Within a collision-limit estimate on r²SCAN-D4//PBE0-D3(BJ), the gas-phase reaction BiH2(nPr) → BiH2 + nPr (remark: not checked against measurements) is found to have a log10 of an upper bound on the high-pressure rate constant in s⁻¹ at 200 °C of -0.1, a log10 of an upper bound on the high-pressure rate constant in s⁻¹ at 300 °C of 3.2 and a log10 of an upper bound on the high-pressure rate constant in s⁻¹ at 400 °C of 5.5.

Within ωB97M-V/C-PCM//B3LYP-D4, H₂O₂-induced Hf–N bond breaking without O–O dissociation at an oxidized hafnium nitride surface in water (cluster model: Hf(OH)₃-NHHf(OH)₃) (3 further explicit waters, etchant at 1 mol/L, a path on which the metal first binds the new group) (remark: this method missed its lab check; includes the metal's uptake of water; the metal may hold too few waters; forms with a further bridge, which can be much lower, were left out) is found to have a free energy of the pre-reaction complex with respect to the isolated reactants at 25 °C of -189.0 kJ/mol, a Gibbs free energy of the first transition state (Hf-O bond formation and H transfer) relative to the separated reactants at 25 °C of -110.7 kJ/mol, a relative free energy ΔG of IM1 at 25 °C (bond still intact, new ligand other than water at the metal centre, separated reactants taken as zero) of -195.2 kJ/mol, a G(INT2) − G(separated reactants) at 25 °C (bond intact, new non-aqua ligand on the metal) of -182.5 kJ/mol and a ΔG of the product complex vs. separated reactants (25 °C) of -281.1 kJ/mol.

Within DFT-r2SCAN, a F interstitial in cubic scandium trialuminide (space group Pm3̄m) (under 1 bar of F2, if no compound forms) (remark: not checked against measurements; beyond the dilute limit, so only a formal value) is found to have a log10 of the fluorine solubility (atoms per host atom) at 100 °C of 24.3, a log10 of the fluorine solubility (atoms per host atom) at 400 °C of 11.9 and a log10 of the fluorine solubility (atoms per host atom) at 800 °C of 6.3.

Within r²SCAN-D4//ωB97X-D3(BJ), the Ge(O)H + H⁻ channel of DEA to gaseous Ge(O)H₂ (remark: not checked against measurements) is found to have a thermochemical reaction threshold ΔE(0 K) of 2.07 eV.

A free-standing (001) slab, 1.17 nm thick, of tetragonal molybdenum disilicide (space group I4/mmm) (9 atomic layers, both faces Si-terminated and cut 1.29 Å above the next Mo layer, with 9.7 O atoms/nm² adsorbed in an ordered layer on the top face, 300 K, current along [010]) was studied in DFT-r2SCAN (remark: not checked against measurements; partly reconstructed from the ideal cut), where its ballistic-limit G/W equals 3.76 G₀/nm, its area-normalized ballistic conductance equals 0.248 ×10¹⁵ S/m², its ballistic conductance per unit area normalised by its bulk value equals 2.29, its (σ/τ)/(σ/τ)_bulk at equal constant τ equals 1.70 and its fraction of the adsorbate-free film's ballistic conductance along the same lattice direction equals 1.11.

the gas-phase reaction HfCl3(NHEt) → HfCl3(NH2) + C2H4 was studied in transition-state theory on ωB97M(2)//PBE0-D3(BJ) (remark: not checked against measurements), where its log10 of the high-pressure-limit unimolecular rate constant k∞ in s⁻¹ at 200 °C equals -21.1, its log10 of the high-pressure-limit unimolecular rate constant k∞ in s⁻¹ at 300 °C equals -15.0 and its log10 of the high-pressure-limit unimolecular rate constant k∞ in s⁻¹ at 400 °C equals -10.7.

Within r²SCAN+rVV10, the reaction Sr* + F* + SiH4(g) → SrH* + SiH3F(g) at a top Sr atom (originally bonded to 7 F) on SrF₂(111) (1.29 nm² cell) (remark: not checked against measurements) is found to have a reaction energy for uptake of the ligand of 1.36 eV.

the gas-phase reaction HfCpCl3 + cyclo[NHSiH2NHSiH2] → Hf(NHSiH2NHSiH2(cyclo[CHCHCHCHCH]))Cl3 (second reactant: a molecular model of a silazane ring of two Si; surface modeled: silicon nitride) was studied in ωB97M-V//ωB97X-D3(BJ) (remark: not checked against measurements; the new group bends back onto the metal, which a surface may not allow; a structure keeps a stray imaginary mode), where its H(products) − H(reactants) at 298 K equals -22.3 kJ/mol, its free enthalpy of reaction ΔrG at 100 °C and 1 bar equals 45.8 kJ/mol, its free enthalpy of reaction ΔrG at 200 °C and 1 bar equals 65.1 kJ/mol, its free enthalpy of reaction ΔrG at 300 °C and 1 bar equals 84.3 kJ/mol and its free enthalpy of reaction ΔrG at 400 °C and 1 bar equals 103.5 kJ/mol.

A surface F atom (bonded to N of the adsorbate; 1.5 Å above the adsorbate-free surface's top heavy atom) beside reacted NH (turned into FHN (with F from the slab, on Al)) on fluorinated α-Al2O3(0001), with 15.3 bridging F per nm² (coverage 0.73 per nm²) was studied in r²SCAN+rVV10 (remark: other products may be lower), where its length of the F-N bond to the adsorbed species equals 1.42 Å.

Within TASK on r²SCAN geometries, GaAs (space group F-43m) doped with 3.4×10²⁰ cm⁻³ Ge occupying 1.56% of the Ga sublattice (periodic array of neutral dopants, at the undoped r2SCAN lattice, no spin-orbit coupling) (remark: the same calculation in HSE06 missed its lab check; the sampled k-points may miss some valleys) is found to have an optical band gap widening (undoped host, same electron concentration, jellium background) of 0.584 eV, an electron optical effective mass (undoped host, same electron concentration, jellium background) of 0.188 m0 and an unscreened plasma energy ħω_p of the undoped host at the same electron density in jellium of 1.59 eV.

B20 PtAl (space group P213) was studied in rev-vdW-DF2, where its ΔHf equals -1.04 eV per atom. Experimentally, it has a formation enthalpy of -47.95 kcal/mol (298 K).

A Co atom (bonded to 5 C and Co; one of 2 alike) of intact adsorbed dicobalt hexacarbonyl tert-butylacetylene on clean amorphous InGaZnO₄ surface (coverage 0.86 per nm²) was studied in HSE06 ΔSCF on r²SCAN+rVV10 geometries (remark: not checked against measurements; one small patch, and a learned potential made the glass; less sure for a transition metal in a compound), where its core-level Co 2p3/2 binding-energy shift (relative to Co bonded to 5 C and Co in gaseous CCTBA) equals -0.05 eV.

Within PBE0-D3(BJ)//ωB97X-D3(BJ), the gas-phase ion-pair formation e⁻ + SbCl2(NHMe) → SbCl2⁻ + NHMe⁺ (rearranged) + e⁻ (remark: not checked against measurements; a ground state's spin is unsure) is found to have a thermochemical reaction threshold ΔE(0 K) of 6.84 eV.

Within optB88-vdW//r²SCAN+rVV10, the reaction [C4H9O3P]H* + HfCp2Me2 → [C4H9O3P]Hf(C5H5)2Me* + CH4 (HfCp2Me2 = bis(cyclopentadienyl)dimethylhafnium) at a full inhibitor layer of butylphosphonic acid (bound by BuPO3H2 + OH* → PC4H10O3* + H2O; 3.4 per nm²), less one molecule per cell, on amorphous SiO₂ with 4.1 OH/nm² (1.45 nm² cell) (remark: not checked against measurements; one patch of a glass that a learned potential made; the slab has a lower form) is found to have a TS energy relative to separated reactants of -0.53 eV, an activation energy Ea referenced to the adsorbed state of 0.61 eV, a reaction energy with the products still adsorbed, referenced to the separated reactants of -3.29 eV and an E(separated products) − E(separated reactants) of -2.89 eV.

The initial uptake of tricarbonyl(2,3-dimethylbutadiene)ruthenium after the inhibitor (dimethylamino)trimethylsilane (100 Pa; a layer with a one-molecule gap in each cell wherever it stays) on bare Ru(0001) versus amorphous Si₃N₄ with 4.3 NH₂ and 4.3 NH per nm² (precursor at 10 Pa) was studied in transition-state theory on rev-vdW-DF2//r²SCAN+rVV10 (no better than guessing on published processes) (remark: this method missed its lab check on sticking probabilities; first steps on ideal surfaces, not a film's selectivity; one patch of a glass that a learned potential made; the slab has a lower form; this approach missed its lab check on selectivity; uptake on Ru(0001) may be too high), where its log10 of the uptake rate ratio of Ru(0001) to Si₃N₄ at 150 °C equals 17.5, its log10 of the uptake rate ratio of Ru(0001) to Si₃N₄ at 250 °C equals 15.0 and its log10 of the uptake rate ratio of Ru(0001) to Si₃N₄ at 350 °C equals 13.3.

Al on Zr's site in monoclinic ZrO2 (space group P21/c) (charge -1) was studied in DFT-HSE06, where its on-site IFC of Al (softest axis) equals 9.3 eV/Å², its middle eigenvalue of the on-site force-constant matrix of Al equals 11.1 eV/Å² and its on-site force constant of Al along the stiffest direction equals 16.2 eV/Å².

An O atom (bonded to 1 In and 3 Zn; 3.61 Å from the defect) (the higher in coupling of 2 such) at an O vacancy holding two H (charge +2; as one H on metal and a hydroxyl; the missing O was bonded to 1 In and 3 Zn; nearest metals Zn at 2.0 Å, Zn at 2.3 Å, Zn at 2.4 Å, In at 2.4 Å and Zn at 3.2 Å) in non-crystalline In-Zn oxide of metal composition In:Zn = 1:3 was studied in HSE06 on r²SCAN geometries (remark: such values missed their lab check; a learned potential made the glass; the sign means little, as η is near 1), where its C_Q(¹⁷O) equals 1.19 MHz.

Within DFT-PBEsol, wurtzite-structure AlN with 6.25% cation-site occupancy by hafnium and 2.08% charge-compensating metal-site vacancies (stress-free, one quasi-random Al44Hf3N48 cell, single domain) (remark: the same calculation in r2SCAN+rVV10 missed its lab check) is found to have a piezoelectric coefficient d33 of 8.4 pm/V, a piezoelectric coefficient d31 of -3.2 pm/V, a piezoelectric coefficient d15 of -3.4 pm/V and an effective piezoelectric coefficient d33,f of a clamped film along c of 6.04 pm/V.

the surface reaction Ti(CH₃)(NH₃)Cl₃_ads → Ti(CH₃)Cl₃_ads + NH₃_ads at the N/Ti-terminated (100) surface of TiN was studied in optB88-vdW//rev-vdW-DF2 (remark: this method puts whole depositions too far uphill), where its ΔE_rxn (species adsorbed separately) equals 0.00 eV.

polar Pca2₁ orthorhombic HfO₂ ((001) film at 0% biaxial strain, uniform polarization reversal with oxygen crossing the cation planes, through Pbcm) was studied in r²SCAN+rVV10, where its average relative displacement of anions and cations on polarization reversal equals 0.688 Å and its path-averaged dynamical charge of the anion equals -2.04 e.

A P dopant on an Al site in wurtzite aluminum nitride (charge +2, no free-carrier scattering, 1e20 defects/cm³, averaged over directions) was studied in r²SCAN + T-matrix and Boltzmann transport (remark: this method missed its lab check on dopants that give free carriers), where its LTC at 300 K with the defect modelled solely by its mass difference ΔM equals 339 W m-1 K-1.

Within ωB97X-D3(BJ), gaseous LaCl3(NH3) (name: amminetrichlorolanthanum) is found to have a center–ligand internuclear distance R(La–Cl) of 2.622 Å, a La–N distance of 2.606 Å, a θ_Cl-La-Cl of 120 °, a smallest Cl–La–N valence angle of 89 ° and a largest Cl–La–N bond angle of 90 °.

Within rev-vdW-DF2, adsorbed MoNCl₂ on β-phase Mo₂N(001) with a mixed Mo–N termination is found to have a net QTAIM charge on the adsorbate of -0.96 e, an adsorbate-induced work function change, one adsorbate per 1.08 nm² of 0.25 eV and an ω_max of the adsorbate (harmonic) of 871 cm-1.

Within optB88-vdW//r²SCAN+rVV10, the reaction [C5H7O2]* + HfCl4 → Cl* + [C5H7O2]HfCl3* at a full inhibitor layer of acetylacetone (enol) (bound by Hacac + OH* → C5H7O2* + H2O; 2.0 per nm²), less one molecule per cell, on amorphous TiO2 with 4.1 OH per nm² (1.46 nm² cell) (remark: not checked against measurements; one patch of a glass that a learned potential made) is found to have a reaction energy with the products still adsorbed, referenced to the separated reactants of -1.20 eV.